DFT results

HSE06 run on BaIrRhO6 (space group P312) finished: minimum optical phonon frequency ω_min at the Γ point (imaginary modes negative) = 80.27 cm-1
PBEsol run on Y3RuZn2 (space group P4/mmm) finished: heat of formation = -0.4 eV atom⁻¹
HSE06 run on TiNi2Al9 (space group P-1) finished: electronic density of states near the Fermi level (within about 0.4 eV) = 0.351 states/eV per atom, maximum phonon frequency at Γ (simulation cell) = 390.5 cm-1
PET-OMAD-S+D3(BJ) (machine-learned potential) run on In₂TeSe (space group P6̄m2) finished: K0 = 31 GPa